Computed values

## CH3OH/TiN(100) with mixed N/Ti termination
RPBE//rev-vdW-DF2 results
remark: the same calculation in rev-vdW-DF2 missed its lab check
adsorption energy E_ads (negative = bound): -0.14 eV
formation energy (gas-phase references: CH4, H2O, H2): 1.14 eV

## clean Ru(0001) surface, reaction HfCp(NMe2)3 → C11H22HfN3* + H* (by C-H scission; HfCp(NMe2)3 = (cyclopentadienyl)tris(dimethylamido)hafnium) at a full inhibitor layer of benzenethiol (bound by PhSH → C6H5* + S* + ½ H2; 1.9 per nm²), less one molecule per cell,, 1.57 nm² cell, gas at 10 Pa
transition-state theory on rev-vdW-DF2//r2SCAN+rVV10 results
remark: not checked against measurements; assumes that the H is carried off; with estimated vibrations
lg(r_net / s⁻¹) per site, competing pathways excluded, T = 150 °C: 3.8
lg(r_net / s⁻¹) per site, competing pathways excluded, T = 250 °C: 4.0
lg(r_net / s⁻¹) per site, competing pathways excluded, T = 350 °C: 2.8

## cyclo[CH(SiI3)CHCHCHCH](ads) on CoSi(100), Co/Si-terminated
rev-vdW-DF2 results
adsorption zero-point energy difference, adsorbed minus free state: 0 eV
net QTAIM charge on the adsorbate: -0.26 e
adsorption-induced work function change at a coverage of one adsorbate per 1.17 nm²: -0.70 eV
maximum harmonic vibrational wavenumber of the adsorbate: 3113 cm⁻¹

## the reaction CH3C(CH2)OH* → CH3C(CH)OH* + H* on Ni/Si-terminated NiSi(111)
RPBE//rev-vdW-DF2 results
activation barrier relative to the adsorbed reactant: 1.06 eV
apparent activation energy relative to the gas-phase reactant: 0.38 eV